Calculations on the gas-phase dissociation GeCl3(OPh) → GeCl3 + OPh with ωB97M-V//ωB97X-D3(BJ) (remark: not checked against measurements) yield a ΔE_diss(0 K) of 2.82 eV.
With PBE0-D3(BJ)//ωB97X-D3(BJ), we obtain for the gas-phase dissociation RhHF2 → RhF2 + H (remark: not checked against measurements) a ΔE_diss(0 K) of 2.02 eV.
Calculations on the gas-phase dissociation SiH2(NEt2) → SiH(NEt2) + H with B2GP-PLYP-D3(BJ)//ωB97X-D3(BJ) (remark: not checked against measurements) yield a ΔE_diss(0 K) of 2.12 eV.
With PBE0-D3(BJ)//ωB97X-D3(BJ), we obtain for the gas-phase dissociation Ru(acac)(cod) → Ru(cod) + acac (acac: acetylacetonato, cod: 1,5-cyclooctadiene) (remark: not checked against measurements) a ΔE_diss(0 K) of 4.15 eV.
With PBE0-D3(BJ)//ωB97X-D3(BJ), we obtain for the gas-phase dissociation SnEt4 → SnEt3 + C2H5 (remark: not checked against measurements) a ΔE_diss(0 K) of 2.64 eV.
Calculations on the dissociation of TiCl4(OH2) into TiCl3(OH2) and Cl in the gas phase with B2GP-PLYP-D3(BJ)//ωB97X-D3(BJ) (remark: not checked against measurements) yield a ΔE_diss(0 K) of 3.41 eV.
With r2SCAN-D4//ωB97X-D3(BJ), we obtain for the gas-phase dissociation W(CO)4(NCMe) → W(CO)3(NCMe) + CO (NCMe: acetonitrile) (remark: not checked against measurements) a ΔE_diss(0 K) of 2.02 eV.
Calculations on the gas-phase dissociation InHCl → InH + Cl with CCSD(T)//ωB97X-D3(BJ) (remark: not checked against measurements) yield a ΔE_diss(0 K) of 2.62 eV.
Calculations on the gas-phase dissociation Co(NMe2)2 → Co(NMe2) + NMe2 with ωB97M-V//ωB97X-D3(BJ) (remark: not checked against measurements; a ground state's spin is unsure; spin-contaminated) yield a ΔE_diss(0 K) of 2.86 eV.
Calculations on the gas-phase dissociation SnCl3(NHtBu) → SnCl2(NHtBu) + Cl with r2SCAN-D4//ωB97X-D3(BJ) (remark: not checked against measurements) yield a ΔE_diss(0 K) of 3.42 eV.
With PBE0-D3(BJ)//ωB97X-D3(BJ), we obtain for PtO(OH)(g) dissociating to PtO(g) and OH(g) (remark: not checked against measurements) a ΔE_diss(0 K) of 3.35 eV.
Calculations on Ti(SH)3(g) dissociating to Ti(SH)2(g) and SH(g) with CCSD(T)//ωB97X-D3(BJ) (remark: not checked against measurements) yield a ΔE_diss(0 K) of 3.51 eV.
With PBE0-D3(BJ)//ωB97X-D3(BJ), we obtain for the dissociation of HCOOH into HOCO and H in the gas phase (parent molecule: formic acid) (remark: not checked against measurements) a ΔE_diss(0 K) of 4.10 eV.
Calculations on the gas-phase dissociation ZnMe(NHMe) → ZnMe + NHMe with r2SCAN-D4//ωB97X-D3(BJ) (remark: not checked against measurements) yield a ΔE_diss(0 K) of 3.03 eV.
With r2SCAN-D4//ωB97X-D3(BJ), we obtain for MoCl3(NH2)(g) dissociating to MoCl3(g) and NH2(g) (remark: not checked against measurements) a ΔE_diss(0 K) of 3.12 eV.
Calculations on the gas-phase dissociation Si(O)MeCl → Si(O)Me + Cl with PBE0-D3(BJ)//ωB97X-D3(BJ) (remark: not checked against measurements) yield a ΔE_diss(0 K) of 4.51 eV.